{"formula": "cubic Ba2PaVO6", "sg": "Fm-3m", "xc": "HSE06 hybrid DFT", "calculated VBM–CBM gap [eV]": 2.7}
{"formula": "cubic Sc6Ni8Ir8Si7", "sg": "Fm-3m", "xc": "r2SCAN meta-GGA", "calculated VBM–CBM gap [eV]": 0.0}